Compound; Symmetry; Theory; Remark; ΔE_mix vs. Pmmn ScInN2 and Pmmn ScGaN2 [meV/atom]
orthorhombic Sc2InGaN4; Pmm2; PET-OMat-S (machine-learned potential); doubtful: the cell and its end members may not have kept one structure; 28.95